Calculated properties

V (space group Im-3m), Pd substituting for V, 1 in 32 | DFT (r2SCAN) | cell length a: 2.984 Å | average nearest-neighbor distance at the 8-coordinate dopant site: 2.641 Å | volume change per atom: 0.165 %
TaFeCo4 (space group F-43m) | DFT (r2SCAN) | cell length a: 6.621 Å
NaLuRuH6 (space group F-43m), Sc substituting for Lu, 1 in 4 | DFT (r2SCAN) | cell length a: 6.848 Å | average nearest-neighbor distance at the 12-coordinate dopant site: 2.391 Å | volume change per atom: -1.666 %
Cd5Hg3Te8 (space group Cm), Zn substituting for Hg (site 1 of 3), 1 in 6 | DFT (r2SCAN) | cell length a: 30.27 Å | unit-cell parameter b: 4.622 Å | cell length c: 8.006 Å | average nearest-neighbor distance at the 4-coordinate dopant site: 2.686 Å | volume change per atom: -1.348 %
MnRhP (space group P-62m), Cl substituting for P (next to 3 Mn and 6 Rh), 1 in 9 | DFT (r2SCAN) | cell length a: 6.317 Å | cell length c: 3.620 Å | average nearest-neighbor distance at the 9-coordinate dopant site: 2.625 Å | volume change per atom: 4.050 %
tetragonal Ir2Zn2Ga (space group P4/mbm), tin substituting for zinc, substituted fraction x = 1/12 | DFT (r2SCAN) | cell length a: 6.304 Å | cell length c: 3.899 Å | average nearest-neighbor distance at the 15-coordinate dopant site: 3.034 Å | volume change per atom: 1.354 %
tetragonal ordered Ge0.25Si0.75 (space group P-4m2), indium substituting for germanium (site 1 of 2), substituted fraction x = 1/12 | DFT (r2SCAN) | cell length a: 3.889 Å | cell length c: 16.62 Å | average nearest-neighbor distance at the 4-coordinate dopant site: 2.541 Å | volume change per atom: 1.025 %
rhombohedral Mg3Zn8Al (space group R3m), calcium substituting for magnesium (next to 1 Al, 3 Mg and 12 Zn), 16.7% Ca-doped | DFT (r2SCAN) | cell length a: 5.181 Å | cell length c: 25.19 Å | average nearest-neighbor distance at the 16-coordinate dopant site: 3.112 Å | volume change per atom: 2.744 %
triclinic Ta2WSnS8 (space group P1), phosphorus substituting for sulfur (site 4 of 8), substituted fraction x = 1/16 | rVV10 | cell length a: 3.408 Å | unit-cell parameter b: 5.968 Å | cell length c: 12.73 Å | average nearest-neighbor distance at the 3-coordinate dopant site: 2.556 Å | volume change per atom: 0.911 %
Y2PdGa (space group Fm-3m), La substituting for Y, 1 in 16 | DFT (r2SCAN) | cell length a: 7.114 Å | average nearest-neighbor distance at the 8-coordinate dopant site: 3.197 Å | volume change per atom: 1.125 %
tetragonal CdSn3Se4 (space group P4/mmm) | DFT (r2SCAN) | cell length a: 4.214 Å | cell length c: 11.82 Å
tetragonal Hf4FeGa (space group P4/mcc) | DFT (r2SCAN) | cell length a: 6.418 Å | cell length c: 5.567 Å